Calculated properties

r²SCAN+SOC run on Ti5Ga (space group Cmmm) finished: average DOS within approximately ±0.2 eV of the Fermi level = 1.187 states/eV per atom
MS-B86bl run on CoIn8 (space group P-62m) finished: average DOS within approximately ±0.2 eV of the Fermi level = 0.450 states/eV per atom
DFT-r2SCAN run on Mg3Cu2Cd2P4 (space group P-3m1) finished: average DOS within approximately ±0.4 eV of the Fermi level = 0.060 states/eV per atom
SCAN0 run on LaAg3Sb2 (space group P-3m1) finished: calculated band gap = 1.0 eV
DFT-r2SCAN run on Ba2CoCuN (space group P4/mmm) finished: density ρ = 5.977 g/cm^3, mean distance to the closest neighbouring atom = 2.513 angstrom, cell parameter a = 5.698 angstrom, cell parameter along the c axis = 3.519 angstrom, Cu-site bond length averaged over the 10 nearest neighbours = 3.382 angstrom
DFT-PBEsol run on Sr3FeBi2O9 (space group P-3m1) finished: E_form = -1.8 eV atom⁻¹
MS-PBEl run on AlB2-type NbB2 finished: average DOS within approximately ±0.2 eV of the Fermi level = 0.334 states/eV per atom, mean carrier speed at the Fermi energy = 8.489 10⁵ m/s
MVS run on Ga3Al5PAs7 (space group R3m), at 1.5 GPa finished: hole effective mass (harmonic mean over directions) = 0.348 m_0
DFT-r2SCAN run on Ca6MoWO12 (space group R-3), uniaxial strain ∥ [11-20]: +1% (remark: doubtful) finished: me* = 4.50 m_0
MACE-MPA-0 (machine-learned potential) run on FePdCu2 (space group I-4m2) finished: lowest zone-center optical phonon frequency (negative if imaginary) = 130.2 cm^-1
HSE12s run on TiNbRu2Co2 (space group Imm2) finished: average DOS within approximately ±0.2 eV of the Fermi level = 0.669 states/eV per atom
DFT-PBEsol run on MgMnH6 (space group P312) (remark: not the ground state) finished: average volume per atom = 8 Å3/atom
SG4 run on HfZr2Se6 (space group P-31m), P-31m-type order, 33% pairs of dissimilar atoms (remark: doubtful: it includes the strain energy of another functional's geometry) finished: E_form = -1.3 eV atom⁻¹
DFT-r2SCAN run on Y3MnAl3SiGe (space group P-6), spins alternating (0001) planes (remark: doubtful: it includes the strain energy of another functional's geometry) finished: E − EFM (FM-initialized reference) = -197.4 meV per Mn atom
MACE-MPA-0 (machine-learned potential) run on NiAgCuAl (space group Pmmm) finished: lowest zone-center optical phonon frequency (negative if imaginary) = 92.22 cm^-1
PET-MAD-S 1.6 (machine-learned potential) run on Ge5STe4 (space group C2/m) finished: lowest zone-center optical phonon frequency (negative if imaginary) = -126.7 cm^-1
vdW-DF-C09 run on Mo2WCo5Ni4 (space group Pmm2) finished: average DOS within approximately ±0.4 eV of the Fermi level = 1.141 states/eV per atom
DFT-PBEsol run on In2TeS (space group Ima2), +1.2% biaxial strain in the (001) plane finished: strain-induced change in total energy = 1.298 meV atom⁻¹, mean biaxial stress (tension positive) = 0.617 GPa
DFT-PBEsol run on MnRhNi6 (space group Fmmm) finished: average volume per atom = 11 Å3/atom
WC run on Rh2MnIn (space group P4/mmm), up-up-down spin configuration finished: largest atomic spin magnetic moment = 3.768 μ_B, energy relative to the ferromagnetically initialized state = 28.73 meV per Mn atom
MACE-MPA-0 (machine-learned potential) run on Mn4Rh4Ir3RuSi4 (space group P-43m) finished: E_form = -0.5 eV atom⁻¹
r²SCAN+rVV10 run on Ta2WS2Se4 (space group P3m1) finished: average DOS within approximately ±0.2 eV of the Fermi level = 0.512 states/eV per atom
HSE06+D3 run on C4H12F4O2Se2Sn2 (space group P-1), uniaxial strain ∥ [100]: +2.4% (remark: doubtful: the cell may not be fully relaxed) finished: hole effective mass (harmonic mean over directions) = 2.276 m_0, strain-induced change in total energy = 0.018 meV atom⁻¹, uniaxial tensile stress (negative in compression) = 0.218 GPa
DFT-HSE06 run on YLiO2 (space group P6_3/mmc) finished: E_form = -3.0 eV atom⁻¹